DFT results

Calculations on Rh (single atom) / free-standing pristine 1L GaS with RPBE on r2SCAN+rVV10 geometries (remark: not checked against measurements; may not be converged) yield a penetration barrier through the sheet from the most stable site of 2.39 eV.
Calculations on single Mn atom on freestanding h-BN monolayer with a 21.8° tilt grain boundary of pentagon-heptagon (5-7) pairs containing N-N bonds with RPBE on r2SCAN+rVV10 geometries (remark: not checked against measurements) yield a penetration barrier through the sheet from the most stable site of 2.16 eV.
Calculations on one Hf atom on free-standing monolayer 1T-PtS2 with two S vacancies, one in each face and as close as they can be with RPBE on r2SCAN+rVV10 geometries (remark: not checked against measurements; may not be converged; the empty opening is metastable; leaving the opening costs more; a lower state that displaces an atom of the sheet isn't counted; a site away from the opening is lower) yield a penetration barrier through the sheet from the most stable site of 0.69 eV.
Calculations on one Rh atom on free-standing monolayer 1H-MoTe2 with two Te vacancies, one in each face and as close as they can be with RPBE on r2SCAN+rVV10 geometries (remark: not checked against measurements; leaving the opening costs more) yield a penetration barrier through the sheet from the most stable site of 0.42 eV.
Calculations on one Ta atom on free-standing monolayer h-BN with a six-atom hole (one ring) whose 6 rim atoms each carry one H with RPBE on r2SCAN+rVV10 geometries (remark: not checked against measurements; leaving the opening costs more; a lower state that displaces an atom of the sheet isn't counted) yield a penetration barrier through the sheet from the most stable site of 0.43 eV.
With rev-vdW-DF2 on r2SCAN+rVV10 geometries, we obtain for isolated Mn atom on defective free-standing ML 1T-SnS2 (one V_S, upper S sublayer) (remark: not checked against measurements; assumes that the spin changes freely; a lower state that displaces an atom of the sheet isn't counted) a penetration barrier through the sheet from the most stable site of 0.97 eV.
With HSE06+rVV10 on r2SCAN+rVV10 geometries, we obtain for one ruthenium atom on free-standing monolayer 1H-WSe2 with one tungsten vacancy (remark: not checked against measurements; the saddle is unconfirmed; leaving the opening costs more) a penetration barrier through the sheet from the most stable site of 6.20 eV.
Calculations on single Al atom on suspended single-layer InSe with one V_Se in the top face with rev-vdW-DF2 on r2SCAN+rVV10 geometries (remark: not checked against measurements; a lower state that displaces an atom of the sheet isn't counted) yield a penetration barrier through the sheet from the most stable site of 1.15 eV.
Calculations on one Mg atom on free-standing monolayer 1T-SnS2 with two S vacancies, one in each face and as close as they can be with HSE06+rVV10 on r2SCAN+rVV10 geometries (remark: not checked against measurements; may not be converged) yield a penetration barrier through the sheet from the most stable site of 2.90 eV.
With rev-vdW-DF2 on r2SCAN+rVV10 geometries, we obtain for one Mn atom on free-standing monolayer 1H-MoTe2 with one Mo vacancy (remark: not checked against measurements; leaving the opening costs more) a penetration barrier through the sheet from the most stable site of 5.33 eV.
Calculations on one Hf atom on free-standing graphene with a divacancy whose 4 rim atoms are alternately substituted by N and O with rev-vdW-DF2 on r2SCAN+rVV10 geometries (remark: not checked against measurements; leaving the opening costs more) yield a penetration barrier through the sheet from the most stable site of 2.90 eV.
Calculations on a single Re adatom on freestanding graphene with a divacancy passivated by 4 H atoms, one per edge atom with rev-vdW-DF2 on r2SCAN+rVV10 geometries (remark: not checked against measurements; the highest hop lies on one face, not in the crossing; assumes that the spin changes freely; leaving the opening costs more; a lower state that displaces an atom of the sheet isn't counted) yield a penetration barrier through the sheet from the most stable site of 2.75 eV.
Calculations on one Rh atom on free-standing monolayer h-BN with a single B vacancy whose 3 rim atoms are replaced by O with rev-vdW-DF2 on r2SCAN+rVV10 geometries (remark: not checked against measurements) yield a penetration barrier through the sheet from the most stable site of 1.61 eV.
Calculations on one Ga atom on free-standing graphene with a trivacancy with r2SCAN+rVV10 (remark: not checked against measurements; the path didn't fully converge; leaving the opening costs more) yield a penetration barrier through the sheet from the most stable site of 2.03 eV.
Calculations on one Hf atom on free-standing monolayer InSe with one Se vacancy in the upper face with r2SCAN+rVV10 (remark: not checked against measurements; may not be converged; the atom pulls one of the sheet's from its place; the highest hop lies on one face, not in the crossing; a lower state that displaces an atom of the sheet isn't counted) yield a penetration barrier through the sheet from the most stable site of 1.55 eV.
Calculations on one Ta atom on free-standing pristine monolayer 1H-MoSe2 with HSE06+rVV10 on r2SCAN+rVV10 geometries (remark: not checked against measurements; the top is a crossing of two electronic states; the highest hop lies on one face, not in the crossing; a lower state that displaces an atom of the sheet isn't counted) yield a penetration barrier through the sheet from the most stable site of 2.88 eV.
With r2SCAN+rVV10, we obtain for one Au atom on free-standing monolayer 1H-MoTe2 with one Mo vacancy (remark: not checked against measurements; leaving the opening costs more) a penetration barrier through the sheet from the most stable site of 2.45 eV.
With r2SCAN+rVV10, we obtain for one Ir atom on free-standing pristine monolayer 1H-WSe2, at 4% biaxial tension (remark: not checked against measurements) a penetration barrier through the sheet from the most stable site of 1.90 eV.
With rev-vdW-DF2 on r2SCAN+rVV10 geometries, we obtain for W adatom on free-standing N-doped monovacancy graphene, with the 3 atoms around the C vacancy replaced by N (remark: not checked against measurements; leaving the opening costs more; a lower state that displaces an atom of the sheet isn't counted) a penetration barrier through the sheet from the most stable site of 3.04 eV.
Calculations on isolated W atom on defective free-standing ML 1T-PtS2 (one V_S, upper S sublayer) with HSE06+rVV10 on r2SCAN+rVV10 geometries (remark: not checked against measurements; assumes that the spin changes freely; a lower state that displaces an atom of the sheet isn't counted) yield a penetration barrier through the sheet from the most stable site of 3.33 eV.
Calculations on single Zn atom on Se-deficient freestanding monolayer 1H-WSe2, one Se atom removed from the top surface with rev-vdW-DF2 on r2SCAN+rVV10 geometries (remark: not checked against measurements) yield a penetration barrier through the sheet from the most stable site of 4.09 eV.
Calculations on one Re atom on free-standing pristine monolayer 1T-SnS2 with RPBE on r2SCAN+rVV10 geometries (remark: not checked against measurements) yield a penetration barrier through the sheet from the most stable site of 3.88 eV.
Calculations on Sc (single atom) / free-standing pristine 1L 1T-PtSe2 with HSE06+rVV10 on r2SCAN+rVV10 geometries (remark: not checked against measurements; may not be converged) yield a penetration barrier through the sheet from the most stable site of 1.59 eV.
Calculations on isolated Y atom on defective free-standing ML 1T-SnS2 (one V_S, upper S sublayer) with rev-vdW-DF2 on r2SCAN+rVV10 geometries (remark: not checked against measurements) yield a penetration barrier through the sheet from the most stable site of 2.38 eV.
Calculations on Pt (single atom) / free-standing pristine 1L InSe with r2SCAN+rVV10 (remark: not checked against measurements) yield a penetration barrier through the sheet from the most stable site of 2.05 eV.
Calculations on one zirconium atom on free-standing monolayer 1H-TaS2 with one tantalum vacancy with r2SCAN+rVV10 on rev-vdW-DF2 geometries (remark: not checked against measurements; leaving the opening costs more; noisy, as this method makes the sheet falsely magnetic) yield a penetration barrier through the sheet from the most stable site of 3.78 eV.
With r2SCAN+rVV10, we obtain for Ir (single atom) / free-standing pristine 1L GaSe (remark: not checked against measurements; may not be converged; assumes that the spin changes freely) a penetration barrier through the sheet from the most stable site of 4.30 eV.
Calculations on single Ti adatom on a free-standing pristine 1H-MoSe2 monolayer with RPBE on r2SCAN+rVV10 geometries (remark: not checked against measurements; assumes that the spin changes freely; a lower state that displaces an atom of the sheet isn't counted) yield a penetration barrier through the sheet from the most stable site of 0.99 eV.
Calculations on a single Mn adatom on freestanding graphene with a divacancy passivated by 4 H atoms, one per edge atom with RPBE on r2SCAN+rVV10 geometries (remark: not checked against measurements; assumes that the spin changes freely) yield a penetration barrier through the sheet from the most stable site of 0.49 eV.
Calculations on Ca (single atom) / free-standing pristine 1L 1T-SnS2 with r2SCAN+rVV10 (remark: not checked against measurements) yield a penetration barrier through the sheet from the most stable site of 3.14 eV.
With r2SCAN+rVV10, we obtain for Ca (single atom) / free-standing pristine 1L InSe (remark: not checked against measurements; may not be converged) a penetration barrier through the sheet from the most stable site of 2.17 eV.
With RPBE on r2SCAN+rVV10 geometries, we obtain for one sodium atom on free-standing monolayer 1H-WSe2 with one tungsten vacancy (remark: not checked against measurements; leaving the opening costs more) a penetration barrier through the sheet from the most stable site of 1.14 eV.